| crystal | symmetry | system | theory | result |
|---|---|---|---|---|
| (010) LiCaYMoO6 surface | Pc, monoclinic | - | DFT (r2SCAN) | ionization potential 6.48 eV |
| (10-10) Li3La3Ni2Ge surface | P-62m, hexagonal | different surface termination, without spin polarization | DFT (r2SCAN) | surface energy γ 0.85 J m⁻² |
| Ag6Al5Si6BO24 | P1, triclinic | - | hybrid DFT (HSE06) | computed band gap E_g 3.96 eV |
| Rb4Mo14N21 | P-6 | - | DFT (r2SCAN) | computed band gap E_g 0.00 eV |
| Ag3Hg | Amm2, orthorhombic | - | DFT (r2SCAN) | bulk modulus B_0 92 GPa |
| Sc3TaC2NBr | P63mc, hexagonal | - | DFT (r2SCAN) | formation enthalpy -1.28 eV atom⁻¹ |
| Co6OsAl | P-6m2, hexagonal | - | DFT (r2SCAN) | volume per atom 11.3 Å³ per atom |
| Tl2TeO6 | P321 | (10-10) surface, on: anion | DFT (r2SCAN) | H adsorption energy at an anion site -1.96 eV |
| Ru4AlGe3 | Pmmm, orthorhombic | - | DFT (r2SCAN) | formation enthalpy -0.38 eV atom⁻¹ |
| (2-1-16) Mg3ZrSn4I18 surface | P3, trigonal | - | DFT (r2SCAN) | surface energy γ 0.10 J m⁻² |
| Y2Ti(AsF6)4F6 | C2/m, monoclinic | - | DFT (r2SCAN) | crystal density 3.43 g/cm3; signed distance to the hull of all other phases (positive above) 12 meV atom⁻¹; cohesive energy E_c 4.27 eV atom⁻¹ |
| Lu4BiTa11O36 | P-1 | - | r2SCANh | computed band gap E_g 3.40 eV |